First-principles data

Formula & Space group & System & Functional & Result \\
\hline
zinc-blende ZnSe & F-43m & W_{Zn} & DD-RSH-CAM & distance from the W atom to its nearest neighbour, Se (charge -1) 2.51 Å; displacement of the W atom from the lattice site (charge -1) 0.26 Å \\
As2Se3 & C2/m & interstitial W & r2SCAN+rVV10 & distance from the W atom to its nearest neighbour, Se (charge +5) 2.40 Å; distance from the W atom to its nearest neighbour, Se (charge +4) 2.44 Å; distance from the W atom to its nearest neighbour, Se (charge +2) 2.28 Å; distance from the W atom to its nearest neighbour, Se (charge 0) 2.34 Å; distance from the W atom to its nearest neighbour, Se (charge -2) 2.35 Å \\